According to r2SCAN+rVV10, Sn₂VO₃(BO₃) (P2₁) has an atomic volume of 13 Å³ per atom. According to r²SCAN, Cu₂RuO₅ (C2/c) has an atomic volume of 11 Å³ per atom. According to r²SCAN, ScRuSn₂ (Pnma) has an atomic volume of 20 Å³ per atom. According to r²SCAN, Zr2GeO6 (P21/c) has an atomic volume of 11 Å³ per atom. At the r²SCAN level, TaAu₂ (I4/mmm) shows a ΔH_f of -0.1 eV per atom. According to HSE, Sc₂CS (R3̄m) has a calculated band gap of 0.2 eV. According to r2SCAN+rVV10, MoMn₃AlAs₄ (P2₁/m) has an atomic volume of 16 Å³ per atom. At the r²SCAN level, Ba₇Tc₈O₂₄ (Pm3̄m) shows a density of 6.90 g cm⁻³, an energy relative to competing phases of 32 meV atom⁻¹, a cohesive energy per atom of 5.70 eV per atom and a density of states at the Fermi energy of 0.47 per eV per atom. At the HSE level, Li2HgZnI4 (I-42m) shows a calculated minimum direct band gap of 3.03 eV and a calculated band gap with SOC of 3.02 eV. At the r²SCAN level, Hf₂Nb₂Fe₄Ge₃Si₄ (I4/mmm) shows a maximum local magnetic moment of 1.94 Bohr magnetons, a spontaneous magnetization of 0.00 T, an absolute value of the spin polarization at E_F of 0.00 % and a min(E_non-FM) − E_FM of -55 meV per magnetic atom. At the r2SCAN+rVV10 level, AgCuF₃ (Pnma) shows a net magnetization of 0.0 μB/atom. According to r2SCAN+rVV10, Ti₂PN (Pbam) has a density of 4.63 g cm⁻³, an energy relative to competing phases of 149 meV atom⁻¹, a cohesive energy per atom of 6.07 eV per atom and a density of states at the Fermi energy of 0.51 per eV per atom. At the r2SCAN+rVV10 level, the Nb₄Mn₈AlSn₃ (210) surface (Pm3̄m) shows a specific surface energy of 1.9 J m-2. At the r²SCAN level, Ta₂CuB₂ (C2/m) shows a ΔH_f of -0.7 eV per atom. According to HSE, Cs3Ag3As2 (R-3m) has a calculated minimum direct band gap of 2.12 eV. At the r²SCAN level, KPd₂Cu₃ (P6/mmm) shows a net magnetization of 0.0 μB/atom.